compound	symmetry	system	functional	result
monoclinic La2Zr4Ti2N9	C2/m	-	r2SCAN	area-weighted mean surface energy from the Wulff construction 1.08 J/m2; relative area of the most exposed facet family in the Wulff construction 51 %; flatness of the equilibrium crystal habit 1.2; elongation of the Wulff shape 1.08; equilibrium morphology sphericity 0.87; energy of formation of a 5 nm nanocrystal -1.615 eV atom⁻¹
orthorhombic Li7SrCo10Al12	Amm2	-	r2SCAN	area-weighted mean surface energy from the Wulff construction 0.66 J/m2; relative area of the most exposed facet family in the Wulff construction 68 %; flatness of the equilibrium crystal habit 4.41; elongation of the Wulff shape 1; energy of formation of a 5 nm nanocrystal -0.236 eV atom⁻¹
NaNb3Bi2	P4/mmm	-	r2SCAN	area-weighted mean surface energy from the Wulff construction 0.66 J/m2; relative area of the most exposed facet family in the Wulff construction 43 %; flatness of the equilibrium crystal habit 1.78; elongation of the Wulff shape 1; energy of formation of a 5 nm nanocrystal -0.043 eV atom⁻¹
tetragonal BaOs2B2	I4/mmm	face: (0 0 1)	r2SCAN	area-weighted mean surface energy from the Wulff construction 1.33 J/m2; relative area of the most exposed facet family in the Wulff construction 42 %; flatness of the equilibrium crystal habit 2.11; elongation of the Wulff shape 1; equilibrium morphology sphericity 0.86; energy of formation of a 5 nm nanocrystal -0.051 eV atom⁻¹